Calculated properties

We ran rev-vdW-DF2 on CCHCHCC(a) → CHCHC(a) + C2(a) on the ruthenium (10$\bar{1}$5) surface and found that its C-C distance in the transition state (breaking bond) is 2.01 Å, its magnitude of the transition state's imaginary frequency (rigid slab) is 447 cm-1, its net Bader charge on the adsorbate in the transition state is -1.45 e and its zero-point correction to the forward barrier is -0.06 eV. We ran rev-vdW-DF2 on the reaction C2H2* → 2 CH* on Ir(111) and found that its C-C distance in the transition state (breaking bond) is 2.33 Å, its magnitude of the transition state's imaginary frequency (rigid slab) is 195 cm-1, its net Bader charge on the adsorbate in the transition state is -0.50 e and its zero-point correction to the forward barrier is -0.06 eV.